First-principles data

Formula	Space group	Method	Mean distance between the Ga site and its first-shell neighbors [angstrom]
FeGaSi	#12	DFT (PBEsol)	2.538
La3Ru2Ga3	#12	DFT (r2SCAN)	3.145